Compound; Space group; System; Method; Remark; Result; expt.
AgIn3P2Se2; P-4m2; P vacancy; HSE; further charges may be stable; "transition level (1+/1−) above E_v 0.71 eV; transition level (1+/1−) below E_c 0.23 eV"; -
cubic Y2O3; -; Si_Y-v_O pair; HSE; -; "transition level (1−/3−) above E_v 5.11 eV; transition level (1−/3−) below E_c 0.55 eV"; -
Mg2(BO3)F; Pnma; F on O's site, site 4c at 0.03 0.25 0.86; r²SCAN with HSE06 band edges; -; "transition level (1+/1−) above E_v 4.75 eV; transition level (1+/1−) below E_c 1.79 eV"; -
tetragonal AgAs2Ga3Se2; P-4m2; neodymium replacing silver; r²SCAN with HSE06 band edges; "further charges may be stable; 4f levels left out"; "double donor level (2+/1+) above E_v 0.91 eV; double donor level (2+/1+) below E_c 0.04 eV; donor level (1+/0) above E_v 0.93 eV; donor ionization energy (1+/0) 0.01 eV"; -
diamond cubic Si; -; As_Si-Te_Si pair; HSE; -; "double donor level (2+/1+) above E_v 0.07 eV; double donor level (2+/1+) below E_c 1.07 eV"; -
kesterite Ag2ZnSnTe4; -; Al_Sn; r²SCAN+rVV10 with HSE06 band edges; -; "acceptor ionization energy (0/1−) 0.04 eV; acceptor level (0/1−) below E_c 0.84 eV"; -
polar orthorhombic HfO2; No. 29; Cd_Hf; DD-RSH-CAM; further charges may be stable; "transition level (0/2−) above E_v 1.79 eV; transition level (0/2−) below E_c 5.39 eV"; -
YCuS2; No. 62; Zr_Y; HSE; -; "donor level (1+/0) above E_v 1.80 eV; donor ionization energy (1+/0) 0.86 eV; acceptor ionization energy (0/1−) 2.52 eV; acceptor level (0/1−) below E_c 0.15 eV"; -
α-CaAlF5; No. 15; Mg_Al; r²SCAN with HSE06 band edges; further charges may be stable; "acceptor ionization energy (0/1−) 3.28 eV; acceptor level (0/1−) below E_c 6.35 eV"; -
InGa7N8; No. 8; vanadium replacing Ga, site multiplicity 4, Wyckoff letter b, coordinates 0.25, 0.25, 0.5; HSE; further charges may be stable; "double donor level (2+/1+) above E_v 0.89 eV; double donor level (2+/1+) below E_c 1.80 eV; donor level (1+/0) above E_v 1.79 eV; donor ionization energy (1+/0) 0.90 eV"; -
2H-Ge; -; Sb_Ge; HSE; further charges may be stable; "donor level (1+/0) above E_v 0.39 eV; donor ionization energy (1+/0) 0.00 eV"; "Ge (Fd-3m): defect level below the conduction band = 9.6 meV (for Sb, donor, approximate); Ge (phase not stated): defect level below the conduction band = 9.6 meV (for Sb, 9 K, donor, optical absorption)"
ZnSn2O5; Cmcm; Li on Zn's site; DD-RSH-CAM; -; "transition level (1+/1−) above E_v 2.02 eV; transition level (1+/1−) below E_c 2.27 eV"; -
β-Si3N4; -; O_N-H_i pair; r²SCAN; the host may rearrange around O_N–H_i(0); "transition level (2+/0) above E_v 0.91 eV; transition level (0/2−) above E_v 4.71 eV"; -
Mg2SeS; No. 156; F_S; HSE; -; "donor level (1+/0) above E_v 3.06 eV; donor ionization energy (1+/0) 0.79 eV; acceptor ionization energy (0/1−) 3.32 eV; acceptor level (0/1−) below E_c 0.54 eV"; -
Lu2Si2O7; C2/m; interstitial O; DD-RSH-CAM; -; "double acceptor level (1−/2−) above E_v 4.34 eV; double acceptor level (1−/2−) below E_c 4.20 eV"; -
monoclinic ZrO2; -; F_O-N_O pair; HSE; "F_O–N_O(+6) may not be converged; F_O–N_O(+5) may not be converged"; "transition level (6+/5+) above E_v 0.81 eV; transition level (6+/5+) below E_c 4.40 eV"; -